{"compound": "tetragonal ditungsten boride", "space_group": "I4/mcm, tetragonal", "system": "at 3 GPa", "method": "HISS+SOC", "calculated bandgap [eV]": 0.00, "lab value": "W2B (I4/mcm) at ambient pressure: band gap 0 eV (a metal, no gap)"}
{"compound": "triclinic C7H5Br2NO2", "space_group": "P-1, triclinic", "system": "at 3 GPa", "method": "TASK", "calculated bandgap [eV]": 3.02}
{"compound": "monoclinic LaYRh2In4", "space_group": "C2/m, monoclinic", "system": "at 4.5 GPa", "method": "DFT-HSE06", "calculated bandgap [eV]": 0.00}
{"compound": "trigonal NaAlSe2", "space_group": "P-3m1, trigonal", "method": "DD-r2SCANH", "calculated bandgap [eV]": 3.17}
{"compound": "baddeleyite-type TaNO", "system": "+2.25% shear strain between [001] and [010]", "method": "r2SCAN0", "calculated bandgap [eV]": 4.20, "lab value": "unstrained TaNO (P21/c): band gap 2.4 eV (powder, metal-loaded photocatalyst)"}
{"compound": "orthorhombic Rh2Cu7", "space_group": "Fmmm, orthorhombic", "system": "on the lattice of Rh2Pt7", "method": "HISS", "calculated bandgap [eV]": 0.00}
{"compound": "CoAl3", "space_group": "P63/mmc", "system": "+0.75% uniaxial strain along [0001]", "method": "HSE12s", "calculated bandgap [eV]": 0.00}
{"compound": "triclinic Zn4Cd6SeSTe8", "space_group": "P1, triclinic", "system": "-0.5% biaxial strain in the (001) plane", "method": "sX-LDA", "calculated bandgap [eV]": 1.32}